| compound | symmetry | case | functional | remark | result |
|---|---|---|---|---|---|
| ZnNb12Se16 | P-1 | - | r2SCAN+rVV10 | - | volume per atom 20.9 Å^3/atom |
| NpNiGa5 intermetallic | P4/mmm | - | r2SCAN | - | volume per atom 17.3 Å^3/atom |
| AgAl5Se8 (silver aluminum selenide) | F-43m | - | r2SCAN | - | high-frequency dielectric constant ε∞ (r2SCAN) 7.24 |
| Sc2HfN3 | P-3m1 | (10-12) surface | RPBE | - | RPBE-calculated hydrogen adsorption energy ΔE_H* -0.05 eV; RPBE-calculated nitrogen adsorption energy ΔE_N* 0.94 eV; ΔE_H* − ΔE_N* (RPBE) -0.99 eV |
| CuGe2P3 | Cc | (001) face | r2SCAN+rVV10 | may be polar | surface energy per unit area 1.04 J/m² |
| Sr23CaSn4O32 (strontium calcium tin oxide) | Cmmm | - | r2SCANh | - | volume per atom 17.1 Å^3/atom |
| Ca2BiCrO6 | Cmc21 | (010) surface, atoms: as cut | HSE06, as a correction to r2SCAN+rVV10 | - | ionization energy (HSE06) 7.68 eV; depth of the HSE06 conduction band minimum below the vacuum level 5.23 eV |
| Tc5Si3 (technetium silicide) | I4/mcm | (100) face | r2SCAN | - | workfunction 4.50 eV |
| HgGa4Sb4Te | R3m | - | r2SCAN | - | formation energy -0.22 eV/atom |
| Mg2ZnS3 (magnesium zinc sulfide) | Cc | - | evGW0 from r2SCAN | - | minimum vertical QP gap in eigenvalue-only self-consistent GW with fixed W (evGW0) 5.10 eV |
| Pr3Si2 (praseodymium silicide) | P4/mbm | (201) face | r2SCAN | - | surface energy per unit area 1.00 J/m² |
| BiRhSe (bismuth rhodium selenide) | P2_13 | - | r2SCAN | - | volume per atom 21.2 Å^3/atom |
| Zn3Mo2O9 (zinc molybdenum oxide) | P2_1/m | element: O, temperature: 1000, vacancies: 2 | PET-MAD, by classical dynamics | - | base-10 logarithm of the oxygen tracer diffusivity D* (or its upper bound) at 1000 K and 2% vacancies on the O sublattice, by MD using a universal MLIP -7.56 cm²/s; base-10 logarithm of the oxygen ion conductivity (or its upper limit) at 1000 K with 2% vacancies on the oxygen sublattice from molecular dynamics using a universal machine-learning potential -2.06 S/cm; O diffusion activation energy Ea (2% of O sites vacant, MD with a universal MLIP) 0.04 eV |
| Bi24OsAs7S48 | P1 | - | r2SCAN+rVV10 | - | volume per atom 25.5 Å^3/atom |
| L12 Fe3Ga | Pm-3m | (221) surface | r2SCAN | - | surface energy per unit area 2.21 J/m² |
| Sr3Si2As4 | C2/c | - | HSE06 with spin-orbit coupling where it matters, at 300 K | - | hole density-of-states effective mass (HSE06) 0.81 mₑ |
| Cd2Ge2As3P | C2 | - | HSE06 | - | calculated minimum direct band gap 0.82 eV; calculated SOC-corrected band gap 0.77 eV |
| MgPt5As | P4/mmm | - | r2SCAN | - | volume per atom 15.8 Å^3/atom |
| BaSr7Mn2Ti6O24 | Amm2 | - | r2SCAN+U | - | volume per atom 11.8 Å^3/atom |
| gadolinium gallium garnet (GGG) | - | ion: O, by: vacancy, charge: 0, directions: 3 | r2SCAN (on a learned potential's structures, which DFT didn't relax again where its forces were small, with any size correction from that potential's own relaxations) | - | activation barrier for 3D O migration via the vacancy mechanism (cell charge q = 0) 2.42 eV |
| Ce3Al4Si6 (cerium aluminum silicide) | P-3m1 | (0001) face | r2SCAN | - | surface energy per unit area 0.89 J/m² |
| ScAsO3 | R3c | (01-18) surface | r2SCAN | - | surface energy per unit area 0.17 J/m² |
| Sc5WRu6 intermetallic | Cmmm | He in an interstitial position | r2SCAN | - | He–host binding energy for a single guest atom -3.22 eV; V(host + one He atom) − V(host) 7.2 Å^3; change in total magnetization of the cell upon insertion of one He atom 0.00 Bohr magnetons |
| Tl7S5 | C2/m | - | r2SCAN | - | formation energy -0.33 eV/atom |